DFT results

- initially bare AlN(10-10), after adsorbing 9.7 HBr per nm², 0.93 nm² cell: r2SCAN+rVV10 (remark: a rebuilt layer, which a real surface needn't reach; from a provisional projection) mean Br-Al ICOHP for added Br bonded to 1 Al -6.66 eV, mean Br-Al bond order (ICOBI) for added Br bonded to 1 Al 0.90